TaWO₄ (P4̄2₁m, #113) / PBEsol / bulk modulus K: 279 GPa